Calculated properties

| crystal | symmetry | method | result |
|---|---|---|---|
| Fe2CrBr8 | No. 8 | r2SCAN+U+rVV10 | mean atoms-in-molecules (AIM) charge on Fe 1.30 e; mean atoms-in-molecules (AIM) charge on Cr 1.47 e; mean atoms-in-molecules (AIM) charge on Br -0.51 e |
| LiMnPaO5 | C2/c | r2SCAN+U | mean atoms-in-molecules (AIM) charge on Li 0.88 e; mean atoms-in-molecules (AIM) charge on Mn 2.02 e; mean atoms-in-molecules (AIM) charge on Pa 3.00 e; mean atoms-in-molecules (AIM) charge on O -1.18 e |
| ScGa2Al | No. 123 | DFT (r2SCAN) | mean atoms-in-molecules (AIM) charge on Sc 1.34 e; mean atoms-in-molecules (AIM) charge on Ga -0.80 e; mean atoms-in-molecules (AIM) charge on Al 0.26 e |
| YAgIn | No. 194 | DFT (r2SCAN) | mean atoms-in-molecules (AIM) charge on Y 1.63 e; mean atoms-in-molecules (AIM) charge on Ag -1.02 e; mean atoms-in-molecules (AIM) charge on In -0.62 e |
| Hf5PdSn3 | No. 193 | DFT (r2SCAN) | mean atoms-in-molecules (AIM) charge on Hf 1.19 e; mean atoms-in-molecules (AIM) charge on Pd -1.33 e; mean atoms-in-molecules (AIM) charge on Sn -1.54 e |
| Sr2Au2Bi3 | No. 12 | r2SCAN+rVV10 | mean atoms-in-molecules (AIM) charge on Sr 1.40 e; mean atoms-in-molecules (AIM) charge on Au -1.00 e; mean atoms-in-molecules (AIM) charge on Bi -0.27 e |
| CuAgGa | No. 12 | DFT (r2SCAN) | mean atoms-in-molecules (AIM) charge on Cu -0.11 e; mean atoms-in-molecules (AIM) charge on Ag -0.12 e; mean atoms-in-molecules (AIM) charge on Ga 0.23 e |
| TaCrSi2 | No. 55 | DFT (r2SCAN) | mean atoms-in-molecules (AIM) charge on Ta 1.10 e; mean atoms-in-molecules (AIM) charge on Cr 0.30 e; mean atoms-in-molecules (AIM) charge on Si -0.70 e |
| ordered Mg0.5Hg0.5SO4 | No. 12 | DFT (r2SCAN) | mean atoms-in-molecules (AIM) charge on Mg 1.80 e; mean atoms-in-molecules (AIM) charge on Hg 1.27 e; mean atoms-in-molecules (AIM) charge on S 4.11 e; mean atoms-in-molecules (AIM) charge on O -1.41 e |
| Tl2SeCl6 | No. 225 | r2SCAN+rVV10 | mean atoms-in-molecules (AIM) charge on Tl 0.80 e; mean atoms-in-molecules (AIM) charge on Se 1.27 e; mean atoms-in-molecules (AIM) charge on Cl -0.48 e |
| RbPbGaTe3 | No. 63 | r2SCAN+rVV10 | mean atoms-in-molecules (AIM) charge on Rb 0.80 e; mean atoms-in-molecules (AIM) charge on Pb 0.78 e; mean atoms-in-molecules (AIM) charge on Ga 0.65 e; mean atoms-in-molecules (AIM) charge on Te -0.74 e |
| U2O2IBr | P4mm | r2SCAN+rVV10 | mean atoms-in-molecules (AIM) charge on U 2.07 e; mean atoms-in-molecules (AIM) charge on O -1.36 e; mean atoms-in-molecules (AIM) charge on I -0.68 e; mean atoms-in-molecules (AIM) charge on Br -0.75 e |
| CsSnSbS3 | P21/m | r2SCAN+rVV10 | mean atoms-in-molecules (AIM) charge on Cs 0.80 e; mean atoms-in-molecules (AIM) charge on Sn 1.06 e; mean atoms-in-molecules (AIM) charge on Sb 1.16 e; mean atoms-in-molecules (AIM) charge on S -1.01 e |
| Ba2Sc2Bi2S | No. 139 | r2SCAN+rVV10 | mean atoms-in-molecules (AIM) charge on Ba 1.16 e; mean atoms-in-molecules (AIM) charge on Sc 1.49 e; mean atoms-in-molecules (AIM) charge on Bi -1.81 e; mean atoms-in-molecules (AIM) charge on S -1.68 e |
| Ba5P2OSe | No. 36 | r2SCAN+rVV10 | mean atoms-in-molecules (AIM) charge on Ba 1.34 e; mean atoms-in-molecules (AIM) charge on P -1.91 e; mean atoms-in-molecules (AIM) charge on O -1.44 e; mean atoms-in-molecules (AIM) charge on Se -1.43 e |
| ScZr2AlC | No. 123 | DFT (r2SCAN) | mean atoms-in-molecules (AIM) charge on Sc 1.49 e; mean atoms-in-molecules (AIM) charge on Zr 1.30 e; mean atoms-in-molecules (AIM) charge on Al -1.70 e; mean atoms-in-molecules (AIM) charge on C -2.39 e |
| Ba5Ru2O9(O2) | No. 15 | DFT (r2SCAN) | mean atoms-in-molecules (AIM) charge on Ba 1.60 e; mean atoms-in-molecules (AIM) charge on Ru 2.02 e; mean atoms-in-molecules (AIM) charge on O -1.09 e |
| BaPt6Ga12 | No. 166 | DFT (r2SCAN) | mean atoms-in-molecules (AIM) charge on Ba 1.26 e; mean atoms-in-molecules (AIM) charge on Pt -1.17 e; mean atoms-in-molecules (AIM) charge on Ga 0.48 e |
| La4P2SeCl | No. 10 | r2SCAN+rVV10 | mean atoms-in-molecules (AIM) charge on La 1.55 e; mean atoms-in-molecules (AIM) charge on P -1.91 e; mean atoms-in-molecules (AIM) charge on Se -1.46 e; mean atoms-in-molecules (AIM) charge on Cl -0.93 e |
| Sr4PdAg | No. 15 | DFT (r2SCAN) | mean atoms-in-molecules (AIM) charge on Sr 1.06 e; mean atoms-in-molecules (AIM) charge on Pd -2.05 e; mean atoms-in-molecules (AIM) charge on Ag -2.20 e |
| SnH2I2 | No. 12 | r2SCAN+rVV10 | mean atoms-in-molecules (AIM) charge on Sn 0.93 e; mean atoms-in-molecules (AIM) charge on H -0.01 e; mean atoms-in-molecules (AIM) charge on I -0.46 e |
| Cs2AgYF6 | No. 225 | DFT (r2SCAN) | mean atoms-in-molecules (AIM) charge on Cs 0.92 e; mean atoms-in-molecules (AIM) charge on Ag 0.79 e; mean atoms-in-molecules (AIM) charge on Y 2.35 e; mean atoms-in-molecules (AIM) charge on F -0.83 e |
| Y4AuGe8 | No. 25 | DFT (r2SCAN) | mean atoms-in-molecules (AIM) charge on Y 1.67 e; mean atoms-in-molecules (AIM) charge on Au -1.14 e; mean atoms-in-molecules (AIM) charge on Ge -0.69 e |
| Pt5Ge | No. 12 | DFT (r2SCAN) | mean atoms-in-molecules (AIM) charge on Pt -0.18 e; mean atoms-in-molecules (AIM) charge on Ge 0.91 e |